Simulation summary

DFT (PBEsol) gives Na4GaBr5 (space group C2/m) a formation energy of -1.46 eV per atom.